At the r²SCAN+rVV10 level, HgAl2S2 (P-6m2) shows a mass per unit volume of 4.45 g/cc and an E_coh per atom of 3.65 eV atom⁻¹.
According to r²SCAN, Re8OsPt (P-3m1) has a mass per unit volume of 21.31 g/cc, an energy relative to competing phases of 16 meV/atom, an E_coh per atom of 7.53 eV atom⁻¹ and a DOS(EF) of 0.61 per eV per atom.
At the r²SCAN level, Cs2HfWB2O9 (P212121) shows a mass per unit volume of 4.89 g/cc, an energy relative to competing phases of 22 meV/atom and an E_coh per atom of 6.31 eV atom⁻¹.
According to r²SCAN, YZr3Rh3PtSb4 (R3m) has a mass per unit volume of 8.70 g/cc, an energy relative to competing phases of 21 meV/atom and an E_coh per atom of 5.62 eV atom⁻¹.
According to r²SCAN+rVV10, ZnPt2Te2 (R-3m) has a mass per unit volume of 11.55 g/cc, an energy relative to competing phases of 206 meV/atom, an E_coh per atom of 4.09 eV atom⁻¹ and a DOS(EF) of 0.52 per eV per atom.
At the r²SCAN level, Li6Pd5As (C2/m) shows a mass per unit volume of 6.54 g/cc, an energy relative to competing phases of 31 meV/atom, an E_coh per atom of 3.23 eV atom⁻¹ and a DOS(EF) of 0.16 per eV per atom.
According to r²SCAN, FeCo3Be4 (Im-3m) has a mass per unit volume of 6.35 g/cc, an energy relative to competing phases of 83 meV/atom, an E_coh per atom of 4.39 eV atom⁻¹ and a DOS(EF) of 0.52 per eV per atom.
At the r²SCAN+rVV10 level, CsYCoS3 (Cmcm) shows a mass per unit volume of 3.94 g/cc, an energy relative to competing phases of -1 meV/atom and an E_coh per atom of 4.83 eV atom⁻¹.
According to r²SCAN, Mn3Te (Cmcm) has a mass per unit volume of 6.64 g/cc, an energy relative to competing phases of 179 meV/atom, an E_coh per atom of 3.11 eV atom⁻¹ and a DOS(EF) of 0.39 per eV per atom.
At the r²SCAN level, InAlO2 (Pna21) shows a mass per unit volume of 4.99 g/cc and an E_coh per atom of 5.17 eV atom⁻¹.
According to r²SCAN+rVV10, CaPo (Fm-3m) has a mass per unit volume of 6.02 g/cc and an E_coh per atom of 3.96 eV atom⁻¹. In experiments on it, the density is 6.04 g/cm³ (halite type).
According to r²SCAN, PdSiSe (Pca21) has a mass per unit volume of 6.61 g/cc, an energy relative to competing phases of 137 meV/atom and an E_coh per atom of 4.23 eV atom⁻¹.
At the r²SCAN level, Zn3Si2O7 (P21) shows a mass per unit volume of 4.00 g/cc, an energy relative to competing phases of 19 meV/atom and an E_coh per atom of 5.14 eV atom⁻¹.
According to r²SCAN, MgZr(BO3)2 (R-3) has a mass per unit volume of 3.91 g/cc, an energy relative to competing phases of 16 meV/atom and an E_coh per atom of 6.72 eV atom⁻¹.
According to r²SCAN+rVV10, Mg5OS4 (R-3m) has a mass per unit volume of 2.81 g/cc and an E_coh per atom of 4.24 eV atom⁻¹.
At the GGA-PBEsol level, SrNd3Te4 (Pm-3m) shows a mass per unit volume of 6.76 g/cc, an energy relative to competing phases of 26 meV/atom and a DOS(EF) of 0.50 per eV per atom.